[LDA] La₉Co₂Sn₃ in No. 164: mean density of states in a window of roughly ±0.4 eV centred on E_F = 0.917 states/eV per atom
[GGA-PBEsol] Ti₆AlAs₂ in No. 189, Cd replacing Al, with 25% cadmium: mean density of states in a window of roughly ±0.4 eV centred on E_F = 0.719 states/eV per atom
[LDA] PdAg₅ in No. 65, Au replacing Pd, 1 of 6 replaced (remark: doubtful): mean density of states in a window of roughly ±0.4 eV centred on E_F = 0.282 states/eV per atom
[r²SCAN+D3(BJ)-ATM] CaSb₃ in No. 12, neutral antisite Ca on the Sb sublattice (3-fold site), 32-atom supercell: mean density of states in a window of roughly ±0.4 eV centred on E_F = 0.223 states/eV per atom
[HSE] Ca₂IrSi in No. 160, neutral missing Si atom, 28-atom supercell: mean density of states in a window of roughly ±0.4 eV centred on E_F = 0.526 states/eV per atom
[HSE] Y3Sc5C2N2S4 in Cm: mean density of states in a window of roughly ±0.4 eV centred on E_F = 0.214 states/eV per atom, enthalpy of mixing ΔH_mix from the P2/m end members Y₄CNS₂ and Sc₄CNS₂ = 36.27 meV/atom
[optB88-vdW] MgAuIn in F-43m, Ag substituting for In, 1 in 16: mean density of states in a window of roughly ±0.4 eV centred on E_F = 0.420 states/eV per atom
[GGA-PBEsol] Hf₅Ge₃ in No. 193, Mg replacing Hf (15-fold site), 1 of 20 replaced: mean density of states in a window of roughly ±0.4 eV centred on E_F = 0.484 states/eV per atom
[r²SCAN] MoAs₂ in No. 36: mean density of states in a window of roughly ±0.4 eV centred on E_F = 0.230 states/eV per atom
[r²SCAN] Pd₃Ag₇ in No. 2, Cd replacing Ag (site 3 of 4), 1 of 21 replaced: mean density of states in a window of roughly ±0.4 eV centred on E_F = 0.273 states/eV per atom
[r²SCAN-L] NbMo₃S₃Se₅ in No. 8, neutral missing Mo atom (next to 2 S and 4 Se), 24-atom supercell: mean density of states in a window of roughly ±0.4 eV centred on E_F = 0.490 states/eV per atom
[MS0] Au4In2SnSb in Pmm2: mean density of states in a window of roughly ±0.4 eV centred on E_F = 0.355 states/eV per atom